Crystal	Case	Theory	Remark	Thermodynamic energy threshold E$_{thr}$ at 0 K [eV]
gas-phase dissociative ionization e⁻ + CoCp(thf) → CoCp⁺ + THF + 2 e⁻	thf: tetrahydrofuran	PBE0-D3(BJ)//ωB97X-D3(BJ)	not checked against measurements	7.68
gas-phase ion-pair formation e⁻ + TeH(hmds) → Te(hmds)⁺ + H⁻ + e⁻	hmds: bis(trimethylsilyl)amido	r²SCAN-D4//ωB97X-D3(BJ)	not checked against measurements	8.86
gas-phase dissociative ionization e⁻ + PtMe3(NH2) → PtMe3⁺ + NH2 + 2 e⁻	-	PBE0-D3(BJ)//ωB97X-D3(BJ)	not checked against measurements	9.00
gas-phase dissociative electron attachment e⁻ + LaH(NEtMe)2 → La(NEtMe)2⁻ + H	-	r²SCAN-D4//ωB97X-D3(BJ)	not checked against measurements	2.39
gas-phase dissociative ionization e⁻ + Zr(OMe)4(SMe2) → Zr(OMe)3(SMe2) + OCH3⁺ (rearranged) + 2 e⁻	-	PBE0-D3(BJ)//ωB97X-D3(BJ)	not checked against measurements	11.97
gas-phase dissociative ionization e⁻ + Cu(acac)(py) → Cu(py)⁺ + acac + 2 e⁻	acac: acetylacetonato, py: pyridine	PBE0-D3(BJ)//ωB97X-D3(BJ)	not checked against measurements	9.48
gas-phase dissociative ionization e⁻ + Nb(SiMe3)Cl4 → NbCl4⁺ + SiMe3 + 2 e⁻	-	PBE0-D3(BJ)//ωB97X-D3(BJ)	not checked against measurements	9.34
gas-phase ion-pair formation e⁻ + Zr(NMe2)(OH)2 → Zr(OH)2⁻ + NMe2⁺ (rearranged) + e⁻	-	ωB97M-V//ωB97X-D3(BJ)	not checked against measurements	9.15